Calculations on Sr2AlSbO6 (space group Fm-3m) with HSE06 yield a theoretical band gap E_g of 4.23 eV.